Computed values

Crystal, Symmetry, Theory, E_coh per atom [eV/atom]
Al2Si2SO5, Cm, AFQMC, 5.930